Calculated properties

At the DFT-HSE06 level, CsErP4O12 (P2_1/c) (remark: 4f levels left out) shows a calculated direct gap Eg^dir of 7.67 eV.

According to DFT-HSE06, C15H10Br2N2O2 (P-1) has a calculated direct gap Eg^dir of 2.84 eV and a calculated band gap including spin-orbit coupling of 2.83 eV.

According to r²SCAN+U, TlSnVF6 (P1) has a calculated direct gap Eg^dir of 1.91 eV and a calculated band gap including spin-orbit coupling of 1.82 eV.

At the DFT-HSE06 level, Na2SrMnBr8 (P2/m) shows a calculated direct gap Eg^dir of 0.80 eV.

At the DFT-r2SCAN level, Mg2TeSe (R-3m) shows a calculated direct gap Eg^dir of 1.96 eV and a calculated band gap including spin-orbit coupling of 0.79 eV.

At the DFT-HSE06 level, LiTlCuF6 (P-31c) shows a calculated direct gap Eg^dir of 3.24 eV and a calculated band gap including spin-orbit coupling of 3.24 eV.

At the DFT-HSE06 level, K4UO5 (P-1) shows a calculated direct gap Eg^dir of 4.08 eV, a calculated band gap including spin-orbit coupling of 3.76 eV and a calculated minimum direct band gap with spin-orbit coupling of 3.79 eV.

According to r²SCAN+U, CsFeVF6 (Imma) has a calculated direct gap Eg^dir of 1.37 eV.